Compound; Space group; Case; Functional; Remark; Isotropic ¹⁷⁷Hf hyperfine coupling a [MHz]; Axial ¹⁷⁷Hf hyperfine coupling b (A∥ = a + 2b) [MHz]
monoclinic HfO2; P21/c; Si on Hf's site next to interstitial O, charge +1, spin 1/2, about C1 symmetry, nucleus: Hf with 7 O at 2.05 to 2.21 Å, 2.98 Å from the atom with the most spin; DD-PBE0 on HSE06 geometries; the isotropic part lacks core polarization; 7.55; 1.71